Compound; System; Functional; Remark; Reactant adsorption energy (negative if bound) [eV]; Reaction energy with the separated reactants as the zero of energy, to the product [eV]
otherwise H-covered Si(001)-2×1 with rebonded SB steps; "reaction SiH4(g) → SiH3* + H* (dissociative adsorption; SiH3 goes to the Ge atom and H to the Si atom) at two neighbouring rebonded atoms at a step's foot (bare Si and bare Ge), 4.73 nm² cell"; RPBE//r2SCAN+rVV10; not checked against measurements; -0.07; -1.84